compound, case, functional, remark, "infrared intensity gained (per cell, as that of one line of the same height) [km/mol]"
clean Ru(0001) surface, "gain peak (mostly the O-H stretch of OH bonded to three Ru) in the infrared difference spectrum (after less before, reacting groups only, field normal to the surface, 20 cm-1 line width) of the step H2O → OH* + H* (H2O dissociates at a bond to H), A_cell = 1.0 nm²", r2SCAN+rVV10, not checked against measurements; the product may have lower forms, 44